DFT results

NaCeSe2 (space group R-3m) was studied in r2SCAN, where its crystallographic density D_x equals 4.77 g/cm^3, its formation energy with respect to competing phases equals -83 meV/atom and its cohesive energy (E_coh) equals 4.50 eV/atom.
elpasolite K2NaInF6 was studied in HSE06, where its ΔH_f equals -2.84 eV/atom.
CrI3 (space group R-3) was studied in r2SCAN+rVV10, where its volume equals 34.1 Å^3/atom.
Within HSE06 with spin-orbit coupling, MgInPTe (space group Pmn21) is found to have an E_g,dir − E_g (HSE06+SOC) of 0.00 eV and an E_g(HSE06) − E_g(HSE06+SOC) of 0.14 eV.